Simulation summary

| Compound | Case | Functional | Remark | Result |
|---|---|---|---|---|
| freestanding (111)-oriented nonpolar Pbcn HfO2 thin film with a thickness of 2 cation layers | hkl relative to a 4.9 Å × 5.7 Å × 5.2 Å cell, unpassivated | one-shot HSE06 on r2SCAN+rVV10 orbitals and geometries | not checked against measurements | surface energy σ (mean of both faces) 1.3 J/m^2; excess energy over the monoclinic bulk crystal (space group P21/c) 1066.5 meV per cation; ΔE_bulk of the parent phase relative to the m-phase (P21/c) 65.4 meV per cation |
| slab model of the orthorhombic Pca21 ZrO2 (010) surface (free-standing, 6 cation layers) | polar c axis, coverage of 1 H2O per 27 Å² on each face | one-shot HSE06 on r2SCAN+rVV10 orbitals and geometries | the same calculation in r2SCAN+rVV10 missed its lab check | surface energy σ (mean of both faces, relative to the crystal and free H2O at 0 K) 0.8 J/m^2; average adsorption energy E_ads per H2O molecule, referenced to the clean slab (negative if favourable) -1.663 eV |